Simulation summary

formula	case	functional	remark	Fermi contact coupling A_iso of ¹⁷O [MHz]	smallest-magnitude principal component of the oxygen-17 hyperfine interaction [MHz]	¹⁷O hyperfine tensor eigenvalue of second-largest magnitude [MHz]	¹⁷O hyperfine principal value (largest in magnitude) [MHz]
amorphous InGaZnO4 (cooled at 3 K/ps)	O atom (neighbours In at 2.18 Å (which has 5 O), In at 2.23 Å (4 O), In at 2.23 Å (5 O), In at 2.25 Å (6 O); 2.77 Å from the defect) at an O vacancy holding one H (charge 0; as H on metal; the missing O was bonded to 2 In and 1 Zn; nearest metals In at 1.9 Å, In at 2.1 Å, Zn at 2.1 Å, Ga at 3.3 Å and Zn at 3.4 Å)	LAK on r2SCAN geometries	not checked against measurements; a learned potential made the glass; it may ionize in a larger cell; this form is never the stable one in HSE06	-143	-129	-130	-168
In-Ga-Zn oxide (amorphous, 2:3:1 metal atomic ratio)	O atom (neighbours Zn at 1.98 Å (which has 4 O), In at 2.08 Å (4 O), Ga at 2.20 Å (4 O), In at 2.39 Å (6 O); 1.7 Å from the defect) at an O vacancy with one H 4.0 Å away (charge 0; as H on metal; the missing O was bonded to 2 In and 2 Ga; the metals nearest to the vacant site are In at 1.7 Å, Zn at 1.8 Å, Ga at 2.2 Å, Ga at 3.2 Å and Ga at 3.6 Å)	r2SCAN meta-GGA	not checked against measurements; a learned potential made the glass; it may ionize in a larger cell; this form is never the stable one in HSE06	-50.7	-32.9	-33.1	-86.2
amorphous Ga-Zn oxide (Ga:Zn = 1:5)	O atom (neighbours Zn at 1.96 Å (which has 3 O), Zn at 1.99 Å (4 O), Zn at 2.00 Å (4 O), Zn at 2.01 Å (4 O); 2.19 Å from the defect) at an O vacancy holding one H (charge 0; as H on metal; the missing O was bonded to 4 Zn; nearest metals Zn at 1.8 Å, Zn at 1.9 Å, Zn at 2.1 Å, Zn at 2.4 Å and Zn at 3.6 Å)	LAK on r2SCAN geometries	not checked against measurements; a learned potential made the glass; this form is never the stable one in HSE06	-75.0	-64.0	-65.0	-97.0
non-crystalline Ga-Zn oxide of metal composition Ga:Zn = 1:2	O atom (neighbours Ga at 1.83 Å (which has 4 O), Zn at 1.90 Å (3 O), Zn at 2.00 Å (5 O); 2.53 Å from the defect) at an O vacancy (charge +1; the missing O was bonded to 2 Ga and 1 Zn; nearest metals Zn at 1.4 Å, Ga at 2.1 Å, Ga at 2.5 Å, Ga at 2.7 Å and Ga at 3.3 Å)	HSE06 on r2SCAN geometries	not checked against measurements; a learned potential made the glass; this form is never the stable one in HSE06	-68.0	-56.7	-57.2	-90.0